- isoferroplatinum (FePt<sub>3</sub>): PET-OMat-S (machine-learned potential) (remark: without LO-TO splitting) ω<sub>max</sub>(Γ) 180 cm-1